crystal  space group  system  theory  remark  result
gas-phase reaction HfCp2Cl2 + Si(O)(OSiH3)2 → Hf(OSi(OSiH3)2(cyclo[CHCHCHCHCH]))CpCl2  -  second reactant: a molecular model of a silanone, which is an Si=O; surface modeled: silica  r2SCAN-D4//ωB97X-D3(BJ)  not checked against measurements  enthalpy of reaction at 298 K -245.8 kJ/mol
gas-phase ion-pair dissociation e⁻ + HNO → NH⁺ + O⁻ + e⁻  -  -  CCSD(T)//ωB97X-D3(BJ)  not checked against measurements; a ground state's spin is unsure; spin-contaminated  thermochemical threshold at 0 K 17.12 eV
SiGe (F-43m) with B on 3.12% of the Si sites (7.3×10²⁰ cm⁻³)  -  ordered alloy, periodic array of neutral dopants, at the undoped r2SCAN lattice, no spin-orbit coupling  HSE06 on r2SCAN geometries  not checked against measurements  E_VBM − E_F 0.294 eV; depth of the Fermi level below the CBM 1.348 eV
m-hafnium oxide  -  Cu_Hf defect, net spin 2 μB at charge -1 and 1 μB at charge -2, in a metastable form at charge -1  DD-r2SCAN  such values missed their lab check  spectral width of the emission at T = 0 K (e⁻ capture, initial q = -1) 0.57 eV
Al(N(CH3)2)3Cl → Al(N(CH3)2)3 + Cl (all species adsorbed, RuAl(100), Al termination)  -  -  rev-vdW-DF2  this method puts whole depositions too far uphill  reaction energy with each species adsorbed separately 0.14 eV
O vacancy in the interface region of SiO2 on Si(001), model 2  -  5.2 Å into the amorphous SiO2 from interface 1, at a site bonded to 2 Si  HSE06  one site in one model; one charge is only metastable; this method missed its lab check; includes rebonding  offset ΔQ of the potential energy minima in the configuration coordinate diagram, +1/0 12.1 amu^½ Å
the product complex of the gas-phase ligand exchange WOF4 + AlH(CH3)2 → WH(O)F3 + Al(CH3)2F  -  singlet  r2SCAN-D4//ωB97X-D3(BJ) (ωB97X-V for some structures)  not checked against measurements  enthalpy change from the free reactants at 298 K -166.5 kJ/mol
one N atom on free-standing pristine hexagonal bilayer SiO2  -  -  r2SCAN+rVV10  r2SCAN+rVV10 missed the one such barrier measured  E(TS) − E(sheet) − E(free atom) for passage through the sheet 0.18 eV; energy relative to ½ N2 (at the transition state for passing through) 4.96 eV
CaAl4  I4/mmm  Al_Ca–V_Ca defect complex  RPBE  the same calculation in r2SCAN missed its lab check on diffusion in compounds; a lower path may exist  activation energy for migration within the ab plane 1.64 eV; sum of defect formation energy and basal-plane migration barrier, stoichiometric crystal at 300 °C 2.76 eV
a shorted capacitor of tetragonal (P4mm) PbTiO3 (001) between Rh-ended RhAl(001) electrodes  -  17 cation planes thick, ending in PbO, CsCl-type RhAl strained to fit the film, abrupt single-domain model  PBEsol on r2SCAN+rVV10 geometries  not checked against measurements; the electrode is strained by up to 7.8%  electric field across the film thickness (negative when opposing the polarisation) -0.9 MV/cm
In3Sr  P63/mmc  r2SCAN structure  HSE06  -  ballistic conductance per unit area across the (0001) plane 0.642 ×10¹⁵ S/m²; ballistic conductance per unit area across the (10-10) plane 0.443 ×10¹⁵ S/m²; ballistic conductance per unit area across the (11-20) plane 0.460 ×10¹⁵ S/m²; ballistic conductance per unit area across the (10-11) plane 0.606 ×10¹⁵ S/m²
layered hexagonal (held flat) AlN with Lu on 25% of the cation sites  -  stress-free, one quasi-random Al36Lu12N48 cell  r2SCAN  not checked against measurements  a lattice parameter 3.437 Å; c-axis length 4.388 Å